Computed values

crystal & symmetry & method & remark & energy of mixing ΔE_mix (reference states: PtNi4 and PdNi4, both in space group I4/m) [meV atom⁻¹] \\
\hline
tetragonal PdPtNi8 & P4/m & AM05 & doubtful: it includes the strain energy of another functional's geometry & 0.516 \\